Task: estimate the r2SCAN+rVV10 result for Sb3S4 in C2/m.
Answer: net moment 0.00 μB/atom

Q: What does r2SCAN meta-GGA give for monoclinic RuCu$_{3}$Si$_{3}$ in No. 11?
A: The energy of formation is -0.06 eV/atom.

Task: estimate the r2SCAN meta-GGA result for tetragonal La$_{2}$AlO$_{4}$ in No. 139.
Answer: bulk modulus 176 GPa

Q: What does r2SCAN meta-GGA give for cubic LaZrO$_{2}$ in No. 227?
A: The states at Fermi level is 0.546 per eV per atom.

Task: estimate the diffusion Monte Carlo on cohesion (with LDA's fixed nodes) result for CsSrI3 in Pnma.
Answer: cohesive energy by diffusion Monte Carlo 3.26 eV per atom

Task: estimate the r2SCAN meta-GGA result for rhombohedral ordered BeZr$_{0.5}$Ti$_{0.5}$O$_{3}$ in No. 148.
Answer: density 4.28 g/cm³, energy above competing phases 146 meV/atom and cohesive energy 6.67 eV/atom

Q: What does r2SCAN+U give for monoclinic Fe$_{2}$Ti$_{2}$O$_{7}$ in No. 9?
A: The largest altermagnetic splitting is 0.23 eV, the mean altermagnetic splitting is 0.050 eV and the lead of the best altermagnetic order over the best other is 16.5 meV per magnetic atom.

Q: What does r2SCAN meta-GGA give for orthorhombic CuGa$_{3}$O$_{6}$ in No. 53?
A: The energy of formation is -1.64 eV/atom.

Q: What does r2SCAN meta-GGA give for monoclinic zinc metasilicate in No. 8?
A: The shear modulus is 29 GPa and the Young's modulus is 76 GPa.

Q: What does r2SCAN+U+rVV10 give for CoSn2O6 in P-3m1?
A: The computed band gap is 0.42 eV.

Q: What does r2SCAN meta-GGA give for trigonal Ba$_{3}$Pb$_{4}$Ge$_{2}$ in No. 164 (remark: with spin-orbit coupling)?
A: The energy above competing phases is 54 meV/atom.

Task: estimate the DFT (PBEsol) result for trigonal Ta$_{3}$Fe$_{3}$BiSb$_{2}$(11$\bar{2}$0) in No. 156 (ISPIN = 1).
Answer: surface energy 2.19 J/m2

Q: What does r2SCAN meta-GGA give for cubic Ba$_{2}$AuAs in No. 225?
A: The net moment is 0.00 μB/atom.

Q: What does r2SCAN meta-GGA give for MgHfZn2 in R3m (remark: the magnetic order is undecided)?
A: The net moment is 0.20 μB/atom.

Task: estimate the r2SCAN meta-GGA result for tetragonal Li$_{2}$Al$_{3}$AsS$_{4}$ in No. 119.
Answer: density 2.44 g/cm³, energy above competing phases 42 meV/atom and cohesive energy 4.12 eV/atom

Q: What does PBE0 give for tetragonal CuMnFeO$_{4}$ in No. 91?
A: The net moment is 0.00 μB/atom.